Calculations on wurtzite Al0.67Sc0.33N doped with 8.33% Lu on the cation sites (zero pressure, one Al28Sc16Lu4N48 SQS, single-domain state) with LDA (remark: not checked against measurements) yield a stiffness matrix element C11 of 287 GPa, a stiffness matrix element C12 of 160 GPa, a stiffness matrix element C13 of 143 GPa, a stiffness matrix element C33 of 167 GPa and a stiffness matrix element C44 of 101 GPa.

Calculations on cation-codoped polar orthorhombic HfO2 containing Gd (12.5% of cation sites) and Nb (12.5% of cation sites) (mechanically free, single Hf24Gd4Nb4O64 SQS, monodomain, long axis as 1, polarization as 3, sign of P taken from the fluorite reference) with r2SCAN (remark: not checked against measurements) yield a stiffness matrix element C11 of 300 GPa, a stiffness matrix element C22 of 375 GPa, a stiffness matrix element C33 of 363 GPa, a stiffness matrix element C23 of 120 GPa, a stiffness matrix element C13 of 84 GPa and a stiffness matrix element C12 of 113 GPa.

Calculations on polar orthorhombic Hf0.5Zr0.5O2 (space group 29) with cation-site Mg at 3.12% and compensating O vacancies on 1.56% of the O sublattice (Zr16Hf15MgO63 SQS (one configuration), (111) film, in-plane strain +1% biaxial, single domain, long axis labelled 1, polarization axis labelled 3 with its sense taken from the fluorite parent) with r²SCAN+rVV10 (remark: not checked against measurements) yield a stiffness matrix element C11 of 336 GPa, a stiffness matrix element C22 of 382 GPa, a stiffness matrix element C33 of 384 GPa, a stiffness matrix element C23 of 122 GPa, a stiffness matrix element C13 of 97 GPa and a stiffness matrix element C12 of 125 GPa.

Calculations on wurtzite GaN doped with 33.3% La on the cation sites ((0001) film, -3% biaxial strain, one Ga32La16N48 SQS, single-domain) with r2SCAN (remark: not checked against measurements) yield a stiffness matrix element C11 of 196 GPa, a stiffness matrix element C12 of 112 GPa, a stiffness matrix element C13 of 94 GPa, a stiffness matrix element C33 of 201 GPa and a stiffness matrix element C44 of 29 GPa.

With r2SCAN, we obtain for wurtzite Al0.67Sc0.33N doped with 12.5% La on the cation sites (zero pressure, one Al26Sc16La6N48 SQS, single-domain state) (remark: not checked against measurements) a stiffness matrix element C11 of 231 GPa, a stiffness matrix element C12 of 133 GPa, a stiffness matrix element C13 of 115 GPa, a stiffness matrix element C33 of 207 GPa and a stiffness matrix element C44 of 77 GPa.

With LDA, we obtain for wurtzite-structure GaN containing 8.33 at.% magnesium and 8.33 at.% silicon relative to total cations ((0001) film, -2% biaxial strain, one Ga40Mg4Si4N48 SQS, single-domain) (remark: not checked against measurements) a stiffness matrix element C11 of 387 GPa, a stiffness matrix element C12 of 165 GPa, a stiffness matrix element C13 of 110 GPa, a stiffness matrix element C33 of 429 GPa and a stiffness matrix element C44 of 88 GPa.

With PBEsol, we obtain for oxygen-doped wurtzite Al0.75Sc0.25N (6.25% of the anion sites) with 2.08% compensating cation vacancies ((0001) film, -1% biaxial strain, one Al35Sc12N45O3 SQS, single-domain) (remark: not checked against measurements) a stiffness matrix element C11 of 307 GPa, a stiffness matrix element C12 of 150 GPa, a stiffness matrix element C13 of 121 GPa, a stiffness matrix element C33 of 251 GPa and a stiffness matrix element C44 of 87 GPa.

Calculations on wurtzite Al0.67Sc0.33N with Mg on 8.33% of the cation sites and O on 8.33% of the anion sites (stress-free, one quasi-random Al28Sc16Mg4N44O4 cell, single domain) with PBEsol (remark: not checked against measurements) yield a stiffness matrix element C11 of 278 GPa, a stiffness matrix element C12 of 148 GPa, a stiffness matrix element C13 of 130 GPa, a stiffness matrix element C33 of 157 GPa and a stiffness matrix element C44 of 98 GPa.

With LDA, we obtain for polar orthorhombic (Pca21) HfO2 with Y on 6.25% of the cation sites, compensating vacancies on 1.56% of the O sites and uncompensated vacancies on 1.56% of the O sites (stress-free, one quasi-random Hf30Y2O62 cell, single domain, axis 1 the long one and 3 along the polarization as counted from fluorite) (remark: not checked against measurements) a stiffness matrix element C11 of 400 GPa, a stiffness matrix element C22 of 390 GPa, a stiffness matrix element C33 of 378 GPa, a stiffness matrix element C23 of 135 GPa, a stiffness matrix element C13 of 134 GPa and a stiffness matrix element C12 of 167 GPa.

With LDA, we obtain for wurtzite Al0.75Sc0.25N doped with 8.33% B on the cation sites ((0001) film, -2% biaxial strain, one Al32Sc12B4N48 SQS, single-domain) (remark: not checked against measurements) a stiffness matrix element C11 of 312 GPa, a stiffness matrix element C12 of 157 GPa, a stiffness matrix element C13 of 128 GPa, a stiffness matrix element C33 of 275 GPa and a stiffness matrix element C44 of 83 GPa.

With r²SCAN+rVV10, we obtain for polar orthorhombic ZrO2 (space group 29) with cation-site Dy at 12.5% and compensating O vacancies on 3.12% of the O sublattice (mechanically free, single Zr28Dy4O62 SQS, monodomain, long axis as 1, polarization as 3, sign of P taken from the fluorite reference) (remark: not checked against measurements; a more distorted form of the stress-free polar phase is lower) a stiffness matrix element C11 of 339 GPa, a stiffness matrix element C22 of 363 GPa, a stiffness matrix element C33 of 374 GPa, a stiffness matrix element C23 of 133 GPa, a stiffness matrix element C13 of 120 GPa and a stiffness matrix element C12 of 145 GPa.

Calculations on wurtzite GaN doped with 4.17% Y on the cation sites (zero pressure, one Ga46Y2N48 SQS, single-domain state) with LDA (remark: not checked against measurements) yield a stiffness matrix element C11 of 344 GPa, a stiffness matrix element C12 of 137 GPa, a stiffness matrix element C13 of 108 GPa, a stiffness matrix element C33 of 371 GPa and a stiffness matrix element C44 of 89 GPa.